Calculated properties

Crystal	Space group	Case	Functional	Remark	Result
Ti₂Co₄Al₃	P-3m1	Si at the Al position (SiAl) (14-fold site), 1/12 substitution	DFT-PBEsol	doubtful: the average over energy may be far from the value at the Fermi level itself, and can even change the other way	spin polarisation near the Fermi level 11.80 %
YbFeGe	C2/m	(010) surface, 6.1 Å film	DFT-PBEsol	-	spin polarisation near the Fermi level -31.87 %; largest spin moment on one atom 1.812 μB
CaHf₄S₈	R-3m	Mo at the Hf position (MoHf) (site 1 of 2), 1/8 substitution	DFT-PBEsol	-	spin polarisation near the Fermi level 0.16 %
Ni4AuIn	F-43m	neutral Ni vacancy, 24-atom cell	r²SCAN+rVV10	doubtful	spin polarisation near the Fermi level -41.32 %; net spin moment of the cell 6.951 μB
ErFe2B2	I4/mmm	(100) surface, 3.6 Å film	DFT-PBEsol	-	spin polarisation near the Fermi level -77.80 %; largest spin moment on one atom 2.451 μB
Fe₅Ni₆Ge	Immm	(0 0 1) surface, 15.7 Å thin film	DFT-PBEsol	doubtful	spin polarisation near the Fermi level -42.32 %
Y2MnGa3	P63/mmc	(10-10) surface, 4.8 Å film	DFT-r2SCAN	-	spin polarisation near the Fermi level 18.96 %; largest spin moment on one atom 3.902 μB
MnGaGe	I4/mmm	(1 0 0) surface, 7.8 Å thin film	DFT-HSE06	doubtful	spin polarisation near the Fermi level -24.35 %